We ran r²SCAN molecular dynamics on one impact of a neutral 25 eV Ar atom on bare W(110) (incident along the normal, aimed at a point 0.1 Å from the highest W atom, on a line that passes 0.10 Å from W at the top and 1.48 Å from W 2.1 Å below the top, slab at 0 K, depths below the host's highest atom, negative above it) (remark: one trajectory, not a mean) and found that its depth z of the projectile 39.4 fs into the simulation is -1.90 Å, its depth z of the projectile 48 fs into the simulation is -2.55 Å, its depth z of the projectile 56.4 fs into the simulation is -3.19 Å and its depth z of the projectile 64.7 fs into the simulation is -3.83 Å.

We ran r²SCAN molecular dynamics on one impact of a neutral 6.8 eV Xe atom on bare Pt(111) (incident at 45° from the normal, on a line that passes 1.34 Å from Pt at the top and 1.03 Å from Pt at the top, slab at 0 K, depths below the host's highest atom, negative above it) (remark: one trajectory, not a mean) and found that its depth z of the projectile 1.3 fs into the simulation is -4.38 Å, its depth z of the projectile 24 fs into the simulation is -3.87 Å, its depth z of the projectile 44.4 fs into the simulation is -3.40 Å, its depth z of the projectile 64.8 fs into the simulation is -2.94 Å, its depth z of the projectile 85.5 fs into the simulation is -2.48 Å and its depth z of the projectile 107.4 fs into the simulation is -2.06 Å.

We ran r²SCAN molecular dynamics on one impact of a neutral 25 eV Ar atom on Si(100)-(2×1), with one Cl on each dimer atom (incident along the normal, aimed at a point 0.1 Å from the middle of the widest gap between the top atoms, on a line that passes 1.90 Å from Si 1.2 Å below the top and 0.15 Å from Si 2.5 Å below the top, slab at 0 K, at the moment of the greatest force on the projectile) (remark: the slab is thin for this impact; one trajectory, not a mean) and found that its projectile depth below the topmost host atom (negative if above) is 1.07 Å.

When one impact of a neutral 14 eV Ar atom on graphite(0001) (incident at 45° from the normal, on a line that passes 1.26 Å from C at the top and 0.43 Å from C at the top, slab at 0 K, depths below the host's highest atom, negative above it) is calculated with r²SCAN molecular dynamics (remark: one trajectory, not a mean), the depth z of the projectile 1.3 fs into the simulation is -3.34 Å, the depth z of the projectile 9.2 fs into the simulation is -2.88 Å, the depth z of the projectile 17.2 fs into the simulation is -2.43 Å, the depth z of the projectile 25.6 fs into the simulation is -2.01 Å, the depth z of the projectile 33.1 fs into the simulation is -1.74 Å and the depth z of the projectile 35.2 fs into the simulation is -1.70 Å.